First-principles data

Compound & System & Functional & Remark & Mean Born dynamical charge of yttrium in the a direction [e] & Average Y Born charge Z* parallel to b [e] & Mean Y Born charge Z* parallel to the c axis [e] & Mean Born dynamical charge of oxygen in the a direction [e] & Average O Born charge Z* parallel to b [e] & Mean O Born charge Z* parallel to the c axis [e] \\
\hline
TiO2 (anatase, 16 f.u.) with Ti partially replaced by 2 Y and 1 W & lowest arrangement found, stress-free, space group P1, the ideal anatase cell's axes a ≤ b & PBEsol on r2SCAN+rVV10 geometries & not checked against measurements & 3.97 & 4.32 & 4.42 & -3.07 & -2.97 & -2.65 \\